When YTaGe [P4/nmm, #129] is calculated with vdW-DF3-opt2, the enthalpy of formation is -0.63 eV atom⁻¹.
When Ca2MgSnN [P4/mmm, #123] is calculated with r2SCAN+D3(BJ), the enthalpy of formation is -0.88 eV atom⁻¹.
We ran SevenNet-0 (machine-learned potential) on Zn3GaO4 [I-42m, #121] and found that its enthalpy of formation is -1.39 eV atom⁻¹.
When YCoAl5 [P4/mmm, #123] is calculated with r2SCAN meta-GGA, the enthalpy of formation is -0.46 eV atom⁻¹.